DFT results

Au5In2 (001) surface [C2/c], 11.3-Å-thick slab by HISS => work function 4.43 eV
BaMn2C2 [I4/mmm], (101) surface, 10.2 Å film by DFT-r2SCAN (remark: doubtful) => work function 3.67 eV